Simulation summary

Crystal & Space group & Case & Theory & Remark & Result \\
\hline
cubic diamond (C) & - & substitutional chromium, charge 0, spin 1, about Td symmetry, nucleus: C with 4 C at 1.50 to 1.56 Å, 2.57 Å from the atom with the most spin, mean of 12 alike & HSE & - & ¹³C Fermi contact term a 13.3 MHz; ¹³C anisotropic hyperfine parameter b (A∥ = a + 2b) 1.61 MHz; N↑ − N↓ in the atom's Voronoi cell 0.015 electrons; spin-up minus spin-down s occupation in the atom's PAW sphere 0.004 electrons; local p-channel spin population (PAW-sphere projection) 0.009 electrons \\
4H-SiC & P63mc & Be on Si's site next to Mg on Si's site, 4H polytype, charge 0, spin 1, on the hexagonal site of Si and the hexagonal site of Si, about C1 symmetry, nucleus: C with 3 Si at 1.86 to 1.90 Å, 5.52 Å from the atom with the most spin & DD-PBE0 on HSE06 geometries & may be spin-contaminated & ¹³C Fermi contact term a -12.3 MHz; ¹³C anisotropic hyperfine parameter b (A∥ = a + 2b) -8.48 MHz; N↑ − N↓ in the atom's Voronoi cell -0.179 electrons \\
sapphire (Al₂O₃) & - & carbon substituting for oxygen adjacent to yttrium substituting for aluminum, charge +3, spin 1/2, about C1 symmetry, nucleus: C with 2 O at 1.40 to 1.41 Å, 2 Al at 2.19 to 2.27 Å and 1 Y at 2.31 Å, part of the defect and with the most spin & DD-PBE0 on HSE06 geometries & - & ¹³C Fermi contact term a 125 MHz; ¹³C anisotropic hyperfine parameter b (A∥ = a + 2b) 72.4 MHz; N↑ − N↓ in the atom's Voronoi cell 0.628 electrons \\